Calculated properties

## LuTa$_3$O$_9$(001) (space group P2$_1$/m, monoclinic), top layer 2 O, then Lu, from the bulk band edges
HSE06 results
ionization potential: 8.23 eV

## MgZn$_7$Se$_8$(100) (space group F-43m, cubic), top layer a half layer of Zn, then 4 Se, from the bulk band edges
HSE06 results
ionization potential: 6.07 eV

## Cd$_3$SeS$_2$(132) (space group Fdd2, orthorhombic), top layer Cd$_3$SeS$_2$, then Cd$_3$SeS$_2$, from the bulk band edges
HSE06 results
ionization potential: 6.50 eV

## chalcopyrite ZnGeP$_2$(110) (space group I-42d, tetragonal), top layer ZnGeP$_2$, then ZnGeP$_2$, from the bulk band edges
r2SCAN results
ionization potential: 5.42 eV